Simulation summary

[ωB97M-V//r2SCAN+rVV10] α-cristobalite SiO2(101) with 4.9 single silanols per nm², reaction O-Fe(iPr-amd)* + H2S → O-Fe(SH)* + HiPr-amd (co-reactant's ligand exchange; following O-H* + Fe(iPr-amd)2 → O-Fe(iPr-amd)* + HiPr-amd; the grafted Fe is bonded to one O and one OH of the surface; iPr-amd = N,N'-diisopropylacetamidinato), 1.63 nm² cell (remark: r2SCAN+rVV10 missed its lab check on barriers): activation barrier relative to the adsorbed state = 0.27 eV, ΔE‡ measured from the infinitely separated reactants = -0.28 eV, backward barrier from the adsorbed products = 1.25 eV, E_a,overall incl. desorption (largest energy increase from any state to a later one) = 1.91 eV